First-principles data

formula; system; theory; remark; binding energy of occupied level 27 (counted from the highest, with levels of like energy grouped) [eV]; binding energy of occupied level 28 (counted from the highest, with levels of like energy grouped) [eV]
gaseous Hguan; name: N,N'-diisopropyl-N'',N''-dimethylguanidine; G0W0@ωB97X-D3(BJ)//ωB97X-D3(BJ); not checked against measurements; 27.9; 29.9